DFT results

We ran DFT (LDA) on a two-dimensional structure of CdI2-type MgI2 (1-layer slab) and found that its electron effective mass is 0.79 electron masses.